Computed values

Al₃RuNi₂ [P4/mmm]; r²SCAN; net magnetization 0.00 μB/atom
Mo₃As₂Te₂ [R3m]; r2SCAN+rVV10; calculated band gap 0.00 eV
SbSi₃Te₆ [R3̄]; HSE06+D3; calculated band gap 1.05 eV
Al2Ge2S7 [Imm2]; r2SCAN+rVV10; average volume per atom 22.0 A^3/atom
Cu₇La₈O₁₉ [P1̄]; r2SCAN+U; G-modulus 65 GPa; tensile modulus 170 GPa
ordered ZnTe₀.₂₅Se₀.₇₅ [P4̄3m]; r²SCAN; ε_elec from r2SCAN 6.81
In₂RhMg [Fm3̄m]; r2SCAN, for the best-conducting or the mean polarisation (remark: above a zero of ε1 at 1.97 eV that is too damped to count); lowest plasmon energy for the most conductive or the average polarisation 11.92 eV
SnZn₂HgK₂Te₆ [C2/c]; r2SCAN+rVV10; G-modulus 7 GPa; tensile modulus 20 GPa
HgAsP [Pna2₁], temperature: 600, bands: hse06, carriers: holes, doping: 19; AMSET without the carriers' screening of phonons (r2SCAN's bands fitted to HSE06's, with spin-orbit coupling); thermoelectric power from AMSET for 10¹⁹ holes/cm³ at 600 K 405 uV/K
Sc₂Sr₃Si₃O₁₂ [Ia3̄d]; r2SCAN0 (remark: without LO-TO splitting); maximum zone-center phonon frequency (no LO-TO splitting) 997 cm^-1
Pt2MoO4 [C2/c]; r²SCAN; net magnetization 0.00 μB/atom
Ca3Ag4I10 [C2/m], (001) surface; r²SCAN; surface energy γ 0.03 J m⁻²
Sn₃Co₄MnTi₃Sb [P4̄3m]; r²SCAN; net magnetization 0.07 μB/atom
B₄As₃P [I4̄2m], temperature: 300; HSE; maximum directional lattice thermal conductivity κ_lat at T = 300 K (BTE with HSE06 force constants) 370.30 W/(m·K); isotropic average of κl at 300 K in the absence of isotopic disorder (HSE06 Boltzmann transport calculation) 379.71 W/(m·K); HSE06-BTE ratio of four-phonon to total scattering for heat-conducting modes at T = 300 K 6.0 %; Λ50 at 300 K (phonon BTE, HSE06) 649.2 nm; phonon thermal conductivity along a at 300 K from the BTE with HSE06 force constants 370.30 W/(m·K); phononic thermal conductivity κph parallel to the crystallographic b axis at 300 K from the BTE at the HSE06 level 370.30 W/(m·K)
SnAu₂Th [Fm3̄m]; r²SCAN; G-modulus 17 GPa; tensile modulus 48 GPa
CuO [P4₂/mmc], temperature: 300, mass of: O, mass: 63.5; Boltzmann equation in r2SCAN+U, with O's mass set to 63.5; mean fractional linewidth ⟨Γ/ω⟩ at T = 300 K from the phonon BTE (r2SCAN+U, one element assigned a different mass) 0.78 %; fraction of κL due to wave-like tunneling at 300 K from the r2SCAN+U Boltzmann transport equation with one element's atomic mass altered 0.79 %; 4ph share of the total scattering rate of heat-carrying phonons at 300 K (r2SCAN+U phonon BTE, mass substitution on one element) 9.0 %; Λ50 at 300 K (phonon BTE, r2SCAN+U, mass of one element changed) 58.5 nm